Calculations on gaseous CoCl2(PMe3) with ωB97M-V//PBE0-D3(BJ) (remark: a ground state's spin is unsure) yield an energy of the broken-symmetry doublet relative to the quartet of 42.4 kJ/mol.

With PBE0-D3(BJ), we obtain for gaseous TiMe an energy of the broken-symmetry doublet relative to the quartet of 44.7 kJ/mol.

With r2SCAN-D4//PBE0-D3(BJ), we obtain for gaseous RuHF2 an energy of the broken-symmetry doublet relative to the quartet of 55.4 kJ/mol.

Calculations on gaseous MoBr3 with PBE0-D3(BJ) yield an energy of the broken-symmetry doublet relative to the quartet of 64.5 kJ/mol.

Calculations on gaseous CoCl2(SMe2) with ωB97M-V//PBE0-D3(BJ) yield an energy of the broken-symmetry doublet relative to the quartet of 73.3 kJ/mol.

Calculations on gaseous RhF4 with ωB97M(2)//PBE0-D3(BJ) yield an energy of the broken-symmetry doublet relative to the quartet of 57.7 kJ/mol.

With ωB97M-V//PBE0-D3(BJ), we obtain for gaseous Ti(OH) (remark: a ground state's spin is unsure) an energy of the broken-symmetry doublet relative to the quartet of 6.4 kJ/mol.

Calculations on gaseous WI3 with r2SCAN-D4//PBE0-D3(BJ) yield an energy of the broken-symmetry doublet relative to the quartet of 47.0 kJ/mol.

With ωB97M-V//PBE0-D3(BJ), we obtain for gaseous IrI2 (remark: spin-orbit coupling is treated only roughly) an energy of the broken-symmetry doublet relative to the quartet of 54.5 kJ/mol.

Calculations on gaseous MoCl3 with ωB97M-V//PBE0-D3(BJ) yield an energy of the broken-symmetry doublet relative to the quartet of 62.2 kJ/mol.

Calculations on gaseous CoCl2(py) (py: pyridine) with r2SCAN-D4//PBE0-D3(BJ) yield an energy of the broken-symmetry doublet relative to the quartet of 53.9 kJ/mol.